Calculated properties

Ga3Al2P3As2 (space group No. 8), germanium dopant on an aluminum site (next to 1 As and 3 P), site fraction 1/6
functional: PET-OMat-S (machine-learned potential)
substitution energy: 1.47 eV